Computed values

[ωB97M(2)//PBE0-D3(BJ)] the gas-phase reaction ZnH(SMe) → Zn + MeSH (remark: not checked against measurements): ΔH_298K for the reaction = 61.6 kJ/mol
[r²SCAN+rVV10//PBE0-D3(BJ)] the gas-phase reaction Cu(Me-amd) → CuH + CH3NC(CH3)NCH2, Me-amd: N,N'-dimethylacetamidinate (remark: not checked against measurements): ΔH_298K of reaction = 164.5 kJ/mol
[RPBE//PBE0-D3(BJ)] gas-phase reaction TaCl3 → TaCl2 + Cl (remark: a ground state's spin is unsure): ΔH_298K of reaction = 444.2 kJ/mol
[rev-vdW-DF2//PBE0-D3(BJ)] the gas-phase reaction Al(dmap)I2 → Al(CH3NCH2CH(CH3)O)I2 + CH3, dmap: 1-dimethylamino-2-propoxide (remark: not checked against measurements): ΔH_298K of reaction = 299.0 kJ/mol
[r²SCAN+rVV10//PBE0-D3(BJ)] gas-phase reaction SiCl3OH → SiCl2O + HCl (remark: not checked against measurements): ΔH_298K of reaction = 282.9 kJ/mol
[optB88-vdW//PBE0-D3(BJ)] gas-phase reaction Al(CH3CH(CH2)CH3)2Cl → Al(CH3CH(CH2)CH3)Cl + CH3CH(CH2)CH3 (remark: not checked against measurements): ΔH_298K of reaction = 305.1 kJ/mol
[rev-vdW-DF2//PBE0-D3(BJ)] the gas-phase reaction Al(CH3CH(CH3)O)(CH3)2 → Al(CH3)2 + CH3CH(CH3)O (remark: not checked against measurements): ΔH_298K of reaction = 466.5 kJ/mol
[r²SCAN-D4//ωB97X-D3(BJ)] the gas-phase addition MoO2F2 + SiH4 → MoO(SiH3)(OH)F2 (remark: not checked against measurements): 298 K reaction enthalpy = 49.2 kJ/mol
[r²SCAN-D4//PBE0-D3(BJ)] gas-phase reaction CH3C(CH2)OH → CH2C(CH2)OH + H (remark: not checked against measurements): ΔH_298K of reaction = 353.1 kJ/mol
[RPBE//PBE0-D3(BJ)] gas-phase reaction Al(CH2CHCH2)Cl2 → AlCl2 + CH2CHCH2 (remark: not checked against measurements): ΔH_298K of reaction = 221.6 kJ/mol
[ωB97M-V//PBE0-D3(BJ)] gas-phase reaction Ir(allyl)(chd) + H2 → IrH(chd) + propene, chd: 1,3-cyclohexadiene (remark: not checked against measurements): ΔH_298K for the reaction = 100.7 kJ/mol, reaction free energy at 298 K and 1 bar = 81 kJ/mol, reaction free energy at 500 K and 1 bar = 66 kJ/mol, reaction free energy at 700 K and 1 bar = 53 kJ/mol
[PBE0-D3(BJ)] the gas-phase reaction SiH2Br2 → SiHBr + HBr: ΔH_298K for the reaction = 277.0 kJ/mol, entropy change of the reaction at 298 K and 1 bar = 152 J/(mol K)
[PW6B95-D3(BJ)//ωB97X-D3(BJ)] gas-phase reaction Si(CH3)3(NHSi(CH3)3) + cyclo[NHSiH2NHSiH2] → Si(CH3)3(cyclo[NSiH2NHSiH2]) + Si(CH3)3(NH2), second reactant: a molecular model of a silazane ring of two Si; surface modeled: silicon nitride (remark: not checked against measurements; a structure keeps a stray imaginary mode): 298 K reaction enthalpy = -11.8 kJ/mol
[PBE0-D3(BJ)//ωB97X-D3(BJ)] gas-phase addition of BCl3 to MoO2F2 to form MoO(BCl2O)ClF2 (remark: not checked against measurements): 298 K reaction enthalpy = -76.0 kJ/mol
[PBE0-D3(BJ)] gas-phase reaction RuCp(allyl)(CO) + H2 → Ru(allyl)H(CO) + CpH (remark: not checked against measurements): ΔH_298K for the reaction = 230.5 kJ/mol, entropy change of the reaction at 298 K and 1 bar = 81 J/(mol K)
[r²SCAN-D4//ωB97X-D3(BJ)] the gas-phase protolysis MoO2Cl2 + HI → MoO2ClI + HCl (remark: the same calculation in ωB97M-V missed its lab check on transition metals' reaction enthalpies): 298 K reaction enthalpy = 1.1 kJ/mol
[CCSD(T)//PBE0-D3(BJ)] gas-phase reaction CoCl2 + SiH4 → CoHCl + SiH3Cl (remark: not checked against measurements): ΔH_298K for the reaction = 71.1 kJ/mol
[r²SCAN-D4//ωB97X-D3(BJ)] homogeneous gas reaction TaF5 + CH3 → TaF4 + CH3F (abstraction route) (remark: the same calculation in ωB97M-V missed its lab check on transition metals' reaction enthalpies; strong spin-orbit coupling is left out): 298 K reaction enthalpy = 140.1 kJ/mol
[optB88-vdW//PBE0-D3(BJ)] gas-phase reaction Ru(CH3)Cp(CO)2 → RuCp(CO)2 + CH3 (remark: not checked against measurements): ΔH_298K of reaction = 232.7 kJ/mol
[CCSD(T)//PBE0-D3(BJ)] gas-phase reaction HMe-amd → CH3NC(CH3)NH + CH3, HMe-amd: N,N'-dimethylacetamidine (remark: not checked against measurements): ΔH_298K of reaction = 325.4 kJ/mol
[r²SCAN-D4//ωB97X-D3(BJ)] homogeneous gas reaction ScCl3 + CH3 → ScCl2 + CH3Cl (abstraction route) (remark: the same calculation in ωB97M-V missed its lab check on transition metals' reaction enthalpies): 298 K reaction enthalpy = 175.0 kJ/mol
[ωB97M-V//PBE0-D3(BJ)] the gas-phase reaction Ti(C5Me5)(OMe)3 + NH3 → Ti(NH2)(OMe)3 + C5Me5H (remark: not checked against measurements): ΔH_298K for the reaction = 74.9 kJ/mol, reaction free energy at 298 K and 1 bar = 57 kJ/mol, reaction free energy at 500 K and 1 bar = 44 kJ/mol, reaction free energy at 700 K and 1 bar = 32 kJ/mol
[ωB97M-V//PBE0-D3(BJ)] gas-phase reaction Cd(NEtMe)2 → Cd(NHMe)(NEtMe) + C2H4 (remark: not checked against measurements): ΔH_298K for the reaction = 82.7 kJ/mol, reaction free energy at 298 K and 1 bar = 33 kJ/mol, reaction free energy at 500 K and 1 bar = -2 kJ/mol, reaction free energy at 700 K and 1 bar = -36 kJ/mol
[PBE0-D3(BJ)] gas-phase reaction HfCl3(NHEt) → HfHCl3 + HN=CHMe (remark: not checked against measurements): ΔH_298K for the reaction = 228.8 kJ/mol, entropy change of the reaction at 298 K and 1 bar = 157 J/(mol K)
[PBE0-D3(BJ)//ωB97X-D3(BJ)] reaction of SiCl(CH3)3 with HCOOH to form Si(CH3)3(OCHO) and HCl in the gas phase: 298 K reaction enthalpy = 11.6 kJ/mol
[ωB97M(2)//PBE0-D3(BJ)] the gas-phase reaction Ga(dmap)3 + H2O → Ga(OH)(dmap)2 + Hdmap, dmap: 1-dimethylamino-2-propoxo (remark: not checked against measurements): ΔH_298K for the reaction = -1.3 kJ/mol
[PBE0-D3(BJ)//ωB97X-D3(BJ)] the gas-phase reaction HfCl4 + Si(NH2)(OSiH3)3 → Hf(NH2)Cl3 + SiCl(OSiH3)3, second reactant: a molecular model of an amino group on oxide; surface modeled: silicon oxynitride (remark: not checked against measurements; the pair has a much lower bound form, so the molecule may stay on the site instead): 298 K reaction enthalpy = 46.1 kJ/mol
[CCSD(T)//PBE0-D3(BJ)] gas-phase reaction MoCpH(CO)3 + NH3 → MoCp(NH2)(CO)3 + H2 (remark: not checked against measurements): ΔH_298K for the reaction = 86.4 kJ/mol
[PBE0-D3(BJ)] the gas-phase reaction MoCpMe(CO)3 + H2 → MoHMe(CO)3 + CpH (remark: not checked against measurements): ΔH_298K for the reaction = 232.1 kJ/mol, entropy change of the reaction at 298 K and 1 bar = 86 J/(mol K)
[PBE0-D3(BJ)] gas-phase reaction ScCp2Cl → ScCp2 + Cl (remark: not checked against measurements): ΔH_298K of reaction = 480.9 kJ/mol, Δ_rS(298 K, 1 bar) = 151 J/(mol K)
[r²SCAN-D4//ωB97X-D3(BJ)] gas-phase reaction Si(OCH3)3(CH2CH2CH3) + cyclo[NHSiH2NHSiH2] → Si(OCH3)2(CH2CH2CH3)(cyclo[NSiH2NHSiH2]) + CH3OH, second reactant: a molecular model of a silazane ring of two Si; surface modeled: silicon nitride (remark: not checked against measurements; a structure keeps a stray imaginary mode): 298 K reaction enthalpy = 16.4 kJ/mol
[r²SCAN-D4//PBE0-D3(BJ)] gas-phase reaction TaEt5 + NH3 → TaEt4(NH2) + C2H6 (remark: not checked against measurements): ΔH_298K for the reaction = -116.3 kJ/mol